{"formula": "Heusler Pd2ZrAl", "sg": "Fm-3m", "xc": "r²SCAN", "formation energy [eV/atom]": -0.83}